DFT results

CaYCuTe3(010) surface (P2_1/m, monoclinic), 8.4-Å-thick slab by HSE12s -> theoretical band gap 2.10 eV
CaYSn2 (P4/mmm, tetragonal) by r2SCAN+D3(BJ)-ATM+SOC -> D(E) averaged from about 0.4 eV below to about 0.4 eV above EF 0.560 states/eV per atom
CuBiS2 (Fdd2), (100) surface, 7.6 Å film by MS-PBEl (remark: doubtful: it includes the strain energy of another functional's geometry) -> specific surface energy 0.08 J/m²
AuSn3Sb (P1), neutral Sn interstitial, 30-atom cell by DFT (PBEsol) -> maximum host-atom displacement 1.077 angstrom
SrSbS2I (P21/m) by HISS -> theoretical band gap 2.83 eV
ordered AlAs0.6Sb0.4 (R3m, rhombohedral), germanium substitutional on arsenic (GeAs) (site 1 of 3), substituted fraction x = 1/21 by PET-OMAD-S (machine-learned potential) -> energy of substitution 1.23 eV
Sc2Ir5P2 (P4/mmm, tetragonal), neutral interstitial iridium (Ir(i)), supercell size: 36 atoms, reference: pure elements by DFT (PBEsol) -> formation energy E_f 3.97 eV
Pt5Ni, (010)-oriented film, with a thickness of about 12 Å by vdW-DF2 -> work function φ 5.96 eV
MoReS3Se (Cm), sheet, 3 layers by rVV10 -> cleaving energy 0.52 J/m²
Y7Rh3 (P6_3mc, hexagonal) by r2SCAN+D3(BJ)-ATM -> D(E) averaged from about 0.4 eV below to about 0.4 eV above EF 1.010 states/eV per atom
ordered MoSe1.5Te0.5 (Pm, monoclinic), neutral molybdenum vacancy (VMo) (next to 2 Mo, 5 Se and 1 Te), supercell size: 24 atoms, reference: pure elements by PET-MAD-S 1.6 (machine-learned potential) (remark: doubtful: it includes the strain energy of another functional's geometry) -> formation energy E_f 3.18 eV
ZrTa2N (P4/nmm), (100) surface, 4.9 Å film by r2SCAN meta-GGA -> D(E) averaged from about 0.2 eV below to about 0.2 eV above EF 0.666 states/eV per atom
ScAsS(100) surface (P4/nmm, tetragonal), 5.5-Å-thick slab by HISS -> work function φ 5.06 eV
AuCuSn2 (P-1, triclinic) by vdW-DF-cx -> D(E) averaged from about 0.4 eV below to about 0.4 eV above EF 0.363 states/eV per atom
ZrTi2Ru3(110) surface (P4/mmm, tetragonal), 8.8-Å-thick slab by PET-MAD-S 1.6 (machine-learned potential) -> specific surface energy 2.54 J/m²
KLi2VO4 (I-42m, tetragonal) by HSE06 hybrid DFT (remark: doubtful: two programs disagree under PBEsol) -> unit cell dimension c 7.160 angstrom
ZrS2Br2 (C2/m, monoclinic), 2D form, 2 ML by r2SCAN+D3(BJ) -> VBM depth below vacuum 6.37 eV
BaZnSe2(101) surface (P4_2/m, tetragonal), 8.5-Å-thick slab by r2SCAN meta-GGA -> specific surface energy 0.32 J/m²
CaYPt2 (P4/mmm), (110) surface, 7.3 Å film by DFT (PBEsol) (remark: doubtful) -> D(E) averaged from about 0.2 eV below to about 0.2 eV above EF 0.574 states/eV per atom
NiSiP2 (P-4m2), neutral Si vacancy, 32-atom cell by PBEsol+DMFT -> largest persistent d-electron local moment in the paramagnet 0.188 μB, highest instantaneous on-site magnetic moment of the d electrons 1.028 μB
IrPdCuGa(110) surface (F-43m, cubic), 10.6-Å-thick slab by r2SCAN meta-GGA -> D(E) averaged from about 0.2 eV below to about 0.2 eV above EF 0.519 states/eV per atom
Y3NbRu4(110) surface (P4/mmm, tetragonal), 6.9-Å-thick slab by r2SCAN meta-GGA -> work function φ 3.88 eV
Ti4CO5 (C2/m, monoclinic) by MACE-MPA-0 (machine-learned potential) -> arithmetic mean of the Voigt and Reuss shear moduli 76.83 GPa, aggregate Young's modulus Y (VRH) 195.9 GPa, ν (Hill average) 0.275, polycrystalline longitudinal elastic wave velocity vl 7.612 km s⁻¹, polycrystalline transverse sound velocity 4.241 km s⁻¹, Debye characteristic temperature from elastic data 631.8 K
BiScTe3 (R3m, rhombohedral) by mTASK -> theoretical minimum direct band gap 0.783 eV